Simulation summary

Q: What does r²SCAN give for BaIn₂Ga(010) [Amm2] (12.6 Å thick)?
A: The surface formation energy is 0.5 J/m2.

Q: What does GGA-PBEsol give for Rb₂KOCl(100) [Cmcm] (8.2 Å thick)?
A: The surface formation energy is 0.3 J/m2.

Task: estimate the SevenNet-0 (machine-learned potential) result for the (11-20) surface of BaCdOS [P63mc] (8.3 Å film).
Answer: surface formation energy 0.4 J/m2

Task: estimate the HISS result for the (010) surface of Ba2ZnAsSb [P21/m] (11.5 Å film) (remark: doubtful: it includes the strain energy of another functional's geometry).
Answer: surface formation energy 0.7 J/m2

Q: What does HSE give for IrBi₂(001) [C2/m] (11.4 Å thick) (remark: doubtful: it includes the strain energy of another functional's geometry)?
A: The surface formation energy is 0.5 J/m2.

Task: estimate the r²SCAN+D3(BJ)-ATM+SOC result for ZrTa₂NbN₄(110) [P4mm] (8.8 Å thick) (remark: doubtful: it includes the strain energy of another functional's geometry).
Answer: surface formation energy 1.6 J/m2

Q: What does HISS give for the (10-10) surface of MgCu3Ga2 [P63/mmc] (10.8 Å film) (remark: doubtful: it includes the strain energy of another functional's geometry)?
A: The surface formation energy is 1.3 J/m2.

Q: What does GGA-PBEsol give for the (110) surface of Co4Pt4Ni [I4/mmm] (11.2 Å film)?
A: The surface formation energy is 2.8 J/m2.

Q: What does HISS give for CdSn₃Te₄(110) [P4/mmm] (12.4 Å thick) (remark: doubtful: it includes the strain energy of another functional's geometry)?
A: The surface formation energy is 0.1 J/m2.

Q: What does BEEF-vdW give for the (001) surface of PbO2 [Pnma] (5.6 Å film) (remark: doubtful: it includes the strain energy of another functional's geometry)?
A: The surface formation energy is 1.1 J/m2.

Q: What does GGA-PBEsol give for La₃Au₄Sn₂(010) [C2/m] (4.7 Å thick)?
A: The surface formation energy is 1.1 J/m2.

Q: What does GGA-PBEsol give for RbTlI₂(101̄0) [R3̄m] (5.8 Å thick) (remark: doubtful: a label or description may not fit the structure that was computed)?
A: The surface formation energy is 0.2 J/m2.

Q: What does vdW-DF-cx give for the (010) surface of In2ZrTe3 [C2/m] (12.8 Å film) (remark: doubtful: it includes the strain energy of another functional's geometry)?
A: The surface formation energy is 0.6 J/m2.

Task: estimate the r²SCAN result for Bi₂SbTe(101̄0) [R3̄m] (4.0 Å thick) (remark: doubtful: it includes the strain energy of another functional's geometry).
Answer: surface formation energy 0.3 J/m2

Q: What does r²SCAN give for PdCo₂Ge₂(100) [P4/mbm] (6.8 Å thick)?
A: The surface formation energy is 1.6 J/m2.

Task: estimate the r²SCAN result for the (11-20) surface of Cs4BeP2 [R-3m] (9.0 Å film).
Answer: surface formation energy 0.3 J/m2

Q: What does HSE give for FrNaH₂(100) [P4/nmm] (13.5 Å thick)?
A: The surface formation energy is 0.2 J/m2.

Task: estimate the PET-OMAD-S+D3(BJ) (machine-learned potential) result for Zn₃S₂Te(112̄0) [P3m1] (5.9 Å thick).
Answer: surface formation energy 0.6 J/m2

Task: estimate the GGA-PBEsol result for LaPd₄Ge₂(001) [P4₂/mnm] (5.9 Å thick).
Answer: surface formation energy 1.5 J/m2

Q: What does r²SCAN give for the (10-11) surface of Li4BaBi2 [R-3m] (12.4 Å film)?
A: The surface formation energy is 0.4 J/m2.

Q: What does N12-SX give for CaYIr(110) [F4̄3m] (11.9 Å thick) (remark: doubtful: it includes the strain energy of another functional's geometry)?
A: The surface formation energy is 0.9 J/m2.

Q: What does HSE give for NaAcPo₂(112̄0) [R3̄m] (4.8 Å thick)?
A: The surface formation energy is 0.4 J/m2.

Q: What does PET-OMat-S (machine-learned potential) give for Ni₂CuSn₄(0001) [R3̄m] (8.6 Å thick)?
A: The surface formation energy is 0.8 J/m2.

Task: estimate the r²SCAN result for Zr₄Zn₂S(100) [C2/m] (4.4 Å thick).
Answer: surface formation energy 1.8 J/m2